DFT results

Within HSE06+SOC, the Si0.46875Ge0.53125–Si0.09375Ge0.90625 heterointerface, (001) orientation, at the in-plane lattice constant of Si0.875Sn0.125 is found to have a conduction band lineup (Si0.09375Ge0.90625 measured from Si0.46875Ge0.53125) of 0.244 eV, a valence band lineup (Si0.46875Ge0.53125 measured from Si0.09375Ge0.90625) of -0.355 eV, a theoretical bandgap of Si0.46875Ge0.53125 of 0.912 eV and a theoretical bandgap of Si0.09375Ge0.90625 of 0.801 eV.
Within HSE06 hybrid DFT, LaB3O6 (P21/c) is found to have a theoretical VBM–CBM gap of 6.93 eV.